First-principles data

hydroxylated α-Al2O3(0001), with 15.3 bridging OH per nm², after replacing 5.1 OH per nm² by Cl, reaction OH(surface) + HCl(g) → Cl(surface) + H2O(g), 1.37 nm² cell / RPA@PBEsol//r²SCAN+rVV10 (remark: not checked against measurements; a rebuilt layer, which a real surface needn't reach) / mean reaction energy (from zero up to this coverage) 0.35 eV
rearranged model of F-containing a-SiO2 with HF adsorbed at an areal density of 1.4 nm⁻², reaction HF(g) → HF(surface, split or whole), A = 1.45 nm² per surface cell / RPBE//r²SCAN+rVV10 (remark: not checked against measurements; a rebuilt layer, which a real surface needn't reach; one patch of a glass that a learned potential made) / mean reaction energy (from zero up to this coverage) -0.73 eV / mean reaction energy (from 0.7 per nm² up to this coverage) -0.56 eV
N/Cu(110) with 16.7 N atoms nm⁻² adsorbed on the originally clean surface, reaction N(g) → N(surface), A = 0.72 nm² per surface cell / RPBE//r²SCAN+rVV10 (remark: r2SCAN+rVV10 missed its lab check; a rebuilt layer, which a real surface needn't reach; the slab may be too thin) / mean reaction energy (from zero up to this coverage) -3.73 eV
restructured clean m-HfO2(001) after adsorption of 17.1 HF molecules per nm², reaction HF(g) → HF(surface, split or whole), A = 1.05 nm² per surface cell / HSE06//r²SCAN+rVV10 (remark: not checked against measurements; a rebuilt layer, which a real surface needn't reach) / mean reaction energy (from zero up to this coverage) -1.29 eV / mean reaction energy (from 11.4 per nm² up to this coverage) -0.88 eV
I/Ir(111) with 1.3 I atoms nm⁻² adsorbed on the originally clean surface, reaction I(g) → I(surface), A = 0.76 nm² per surface cell / RPBE//r²SCAN+rVV10 (remark: r2SCAN+rVV10 missed its lab check) / mean reaction energy (from zero up to this coverage) -2.33 eV
Cl-covered RuAl(110) at a coverage of 1.0 Cl atoms/nm², starting from the clean surface, reaction Cl(g) → Cl(surface), A = 1.00 nm² per surface cell / RPBE//r²SCAN+rVV10 (remark: r2SCAN+rVV10 missed its lab check; r2SCAN+rVV10's magnetism here may be an artefact) / mean reaction energy (from zero up to this coverage) -3.11 eV
initially bare Al(100), after adsorbing 9.4 F per nm², reaction F(g) → F(surface), 1.27 nm² cell / r²SCAN+rVV10 (remark: this method missed its lab check; a rebuilt layer, which a real surface needn't reach) / mean reaction energy (from zero up to this coverage) -5.64 eV
O/Ru(10-10) with 13.1 O atoms nm⁻² adsorbed on the originally clean surface, reaction H2O(g) → O(surface) + H2(g), A = 0.92 nm² per surface cell / r²SCAN+rVV10 (remark: this method missed its lab check; r2SCAN+rVV10's magnetism here may be an artefact) / mean reaction energy (from zero up to this coverage) 0.05 eV
Cl-covered NiAl(110) at a coverage of 13.0 Cl atoms/nm², starting from the clean surface, reaction 1/2 Cl2(g) → Cl(surface), A = 0.92 nm² per surface cell / RPBE//r²SCAN+rVV10 (remark: r2SCAN+rVV10 missed its lab check; a rebuilt layer, which a real surface needn't reach) / mean reaction energy (from zero up to this coverage) -1.49 eV / mean reaction energy (from 8.7 per nm² up to this coverage) -1.45 eV
Cl-passivated Si(111) slab, one Cl per top Si atom, with 3.5 Cl per square nanometre adsorbed on it, reaction 1/2 Cl2(g) → Cl(surface), A = 1.15 nm² per surface cell / rev-vdW-DF2//r²SCAN+rVV10 (remark: r2SCAN+rVV10 missed its lab check on metals; a rebuilt layer, which a real surface needn't reach) / mean reaction energy (from zero up to this coverage) -0.78 eV / mean reaction energy (from 1.7 per nm² up to this coverage) -1.15 eV
F-substituted 4H-SiC(0001):OH (initially one OH per top-layer Si, 6.1 OH nm⁻² replaced), reaction OH(surface) + HF(g) → F(surface) + H2O(g), A = 0.98 nm² per surface cell / HSE06//r²SCAN+rVV10 (remark: r2SCAN+rVV10 missed its lab check on metals; on the hexagonally stacked one of this polytype's two terraces; the starting surface has a lower form) / mean reaction energy (from zero up to this coverage) -0.27 eV / mean reaction energy (from 3.1 per nm² up to this coverage) -0.27 eV
rearranged configuration of the OH-covered amorphous InGaZnO4 surface after exchange of 5.2 OH groups per nm² for Cl, reaction OH(surface) + HCl(g) → Cl(surface) + H2O(g), A = 1.16 nm² per surface cell / rev-vdW-DF2//r²SCAN+rVV10 (remark: not checked against measurements; a rebuilt layer, which a real surface needn't reach; one patch of a glass that a learned potential made) / mean reaction energy (from zero up to this coverage) -0.48 eV / mean reaction energy (from 3.4 per nm² up to this coverage) -0.22 eV
initially bare β-Si3N4(10-10) surface after substitution of 3 F for each of 3.0 N atoms per nm², reaction N(surface) + 3/2 F2(g) → 3 F(surface) + 1/2 N2(g), A = 1.32 nm² per surface cell / rev-vdW-DF2//r²SCAN+rVV10 (remark: not checked against measurements; a rebuilt layer, which a real surface needn't reach) / mean reaction energy (from zero up to this coverage) -13.30 eV
Si0.5Ge0.5(100)-(2×1) with one H per dimer atom, after adsorption of 2.4 HCl per nm², reaction HCl(g) → HCl(surface, split or whole), A = 1.23 nm² per surface cell / RPA@PBEsol//r²SCAN+rVV10 (remark: r2SCAN+rVV10 missed its lab check on metals; a rebuilt layer, which a real surface needn't reach; one random arrangement of the alloy) / mean reaction energy (from zero up to this coverage) -0.74 eV
initially bare bixbyite In2O3(111) surface at hydrogen coverage of 2.3 atoms nm⁻², reaction 1/2 H2(g) → H(surface), A = 1.78 nm² per surface cell / r²SCAN+rVV10 (remark: not checked against measurements; electrons probably enter the slab's conduction band, so it's sensitive to the cell and method) / mean reaction energy (from zero up to this coverage) -0.60 eV
AlN(10-10), with one OH on each top Al and one H on each top N, after replacing 1.1 OH per nm² by Cl, reaction OH(surface) + 1/2 Cl2(g) → Cl(surface) + 1/2 O2(g) + 1/2 H2(g), A = 0.93 nm² per surface cell / HSE06//r²SCAN+rVV10 (remark: not checked against measurements; the starting surface has a lower form) / mean reaction energy (from zero up to this coverage) 1.46 eV
hydroxylated anatase TiO2(001), with 4.7 terminal OH per nm², after replacing 4.7 OH per nm² by F, reaction OH(surface) + 1/2 F2(g) → F(surface) + 1/2 O2(g) + 1/2 H2(g), 1.28 nm² cell / rev-vdW-DF2//r²SCAN+rVV10 (remark: not checked against measurements) / mean reaction energy (from zero up to this coverage) -0.61 eV
wurtzite-phase ZnO(0001), hydroxylated at 5.6 bridging OH per nm², with a subsequently adsorbed load of 5.5 HF per nm², reaction HF(g) → HF(surface, split or whole), A = 1.08 nm² per surface cell / r²SCAN+rVV10 (remark: not checked against measurements; a rebuilt layer, which a real surface needn't reach; the polar slab has an unscreened field) / mean reaction energy (from zero up to this coverage) -1.65 eV / mean reaction energy (from 3.7 per nm² up to this coverage) -1.52 eV
Ge(111):H, one H on each top Ge atom, after substituting I for 0.8 H per nm², reaction H(surface) + 1/2 I2(g) → I(surface) + 1/2 H2(g), A = 1.25 nm² per surface cell / RPBE//r²SCAN+rVV10 (remark: r2SCAN+rVV10 missed its lab check on metals) / mean reaction energy (from zero up to this coverage) -0.83 eV
rearranged form of bare β-Ga2O3(010), after replacing 7.3 O per nm² by S, reaction O(surface) + H2S(g) → S(surface) + H2O(g), A = 1.37 nm² per surface cell / RPBE//r²SCAN+rVV10 (remark: not checked against measurements; a rebuilt layer, which a real surface needn't reach) / mean reaction energy (from zero up to this coverage) -0.68 eV / mean reaction energy (from 5.1 per nm² up to this coverage) -0.22 eV
initially clean MgO(100) with 5.7 adsorbed HF molecules per nm², reaction HF(g) → HF(surface, split or whole), A = 1.41 nm² per surface cell / r²SCAN+rVV10 (remark: not checked against measurements; a rebuilt layer, which a real surface needn't reach) / mean reaction energy (from zero up to this coverage) -1.98 eV / mean reaction energy (from 2.8 per nm² up to this coverage) -2.35 eV